Computed values

Si2N2O in Cmc21, F on O's site next to N on O's site, charge +1, spin 1/2, about Cs symmetry, nucleus: N with 3 Si at 1.72 to 1.73 Å, 2.76 Å from the atom with the most spin, mean of 2 alike
functional: HSE06
net p spin on the atom (in its PAW sphere): 0.023 electrons

ZrO2 on Si(001) with an interfacial SiO2 layer, Si atom (bonded to 4 Si at 2.35 Å; 2.7 Å from the defect's centre; 7.1 Å into the Si from the Si/SiO2 interface at the channel's lower face) at interstitial H (charge -1; 7.4 Å into the Si from the Si/SiO2 interface at the channel's lower face) in a stack
functional: r2SCAN ΔSCF on HSE06 geometries
remark: atoms' shifts narrowly missed their lab check; one small model of the interface; the frozen core made Si's shifts 12% too large in test molecules
core-level Si 2p binding-energy shift (relative to the mean line inside the Si without the defect): -0.43 eV

diffusion of the Si self-interstitial along the coincidence interface of tetragonal WSi2(110) with Ta-terminated WC-type TaN(0001), 4:9 coincidence cell, rotation angle 0.2°, TaN strained by 3.1% and 2.3%
functional: RPBE
remark: the same calculation in r2SCAN missed its lab check; an idealized interface
segregation energy from the same defect in bulk WSi2 (negative if bound): -2.71 eV

H2* → 2 H* on the (112) facet of tetragonal WSi2, Si-terminated and precovered with 8.0 Cl per nm², surface cell area 1.24 nm²
functional: RPBE//rev-vdW-DF2
remark: the surface itself rearranges; the layer has a lower arrangement that the search missed; may include a further rebuilding of the surface; the saddle is mainly another motion than the bond's breaking; the reactant is unbound in this method, so this means little
activation barrier from the adsorbed reactant: 0.87 eV